{"formula": "non-crystalline HfO2 with 6.7 surface OH groups per square nanometer", "case": "tetraisopropoxohafnium adsorbed on a full inhibitor layer of bis(dimethylamino)dimethylsilane (bound by SiMe2(NMe2)2 + H* → SiC4H12N* + C2H7N; 1.7 per nm²), A = 1.19 nm² per cell", "xc": "transition-state theory on rev-vdW-DF2//r2SCAN+rVV10", "remark": "not checked against measurements; crowded by its periodic images; one patch of a glass that a learned potential made; with estimated vibrations", "Arrhenius E_a for molecular desorption at 250 °C [eV]": 0.76, "150 °C rate constant for desorption as the intact molecule, as log10(k/s⁻¹)": 10.7, "250 °C rate constant for desorption as the intact molecule, as log10(k/s⁻¹)": 12.5}
{"formula": "bare TiN(100)", "case": "(cyclopentadienyl)indium adsorbed on a full inhibitor layer of aniline (bound by aniline → C6H6N* + ½ H2; 4.5 per nm²), less one molecule per cell,, 1.78 nm² cell", "xc": "transition-state theory on r2SCAN+rVV10", "remark": "not checked against measurements; its electronic state is in doubt; with estimated vibrations", "Arrhenius E_a for molecular desorption at 250 °C [eV]": 0.41, "log10 of the frequency factor for molecular desorption in s⁻¹ at 250 °C": 16.1, "150 °C rate constant for desorption as the intact molecule, as log10(k/s⁻¹)": 11.2, "250 °C rate constant for desorption as the intact molecule, as log10(k/s⁻¹)": 12.2, "350 °C rate constant for desorption as the intact molecule, as log10(k/s⁻¹)": 12.8}
{"formula": "clean W(110)", "case": "HfCl4 adsorbed on a full inhibitor layer of phenol (bound by phenol → C6H5O* + ½ H2; 2.7 per nm²), A = 1.48 nm² per cell", "xc": "transition-state theory on optB88-vdW//r2SCAN+rVV10", "remark": "not checked against measurements; with estimated vibrations", "Arrhenius E_a for molecular desorption at 250 °C [eV]": 0.81, "150 °C rate constant for desorption as the intact molecule, as log10(k/s⁻¹)": 8.1, "250 °C rate constant for desorption as the intact molecule, as log10(k/s⁻¹)": 10.0, "350 °C rate constant for desorption as the intact molecule, as log10(k/s⁻¹)": 11.2}
{"formula": "non-crystalline SiO2 with 4.1 surface OH groups per square nanometer", "case": "(cyclopentadienyl)tris(dimethylamido)hafnium adsorbed on a full inhibitor layer of octylphosphonic acid (bound by OctPO3H2 + OH* → PC8H18O3* + H2O; 4.1 per nm²), less one molecule per cell,, A = 1.45 nm² per cell", "xc": "transition-state theory on HSE06-D3(BJ)//r2SCAN+rVV10", "remark": "not checked against measurements; one patch of a glass that a learned potential made; the reference layer relaxed to a lower form; the slab has a lower form; with estimated vibrations", "Arrhenius E_a for molecular desorption at 250 °C [eV]": 0.69, "150 °C rate constant for desorption as the intact molecule, as log10(k/s⁻¹)": 10.9, "250 °C rate constant for desorption as the intact molecule, as log10(k/s⁻¹)": 12.5}